Computed values

We ran HSE06+D3 on monoclinic ordered MgSe0.2S0.8 [C2/m] and found that its E_form is -1.66 eV per atom. We ran r2SCAN on PtHf7V8W4O48 [P1] and found that its E_form is -2.77 eV per atom. When rhombohedral Al4 F24 In1 K2 Na3 Rb6 [R3m] is calculated with r2SCAN, the E_form is -3.38 eV per atom. We ran r2SCAN on cubic H6 Ir1 Li3 [Im-3m] and found that its E_form is -0.49 eV per atom.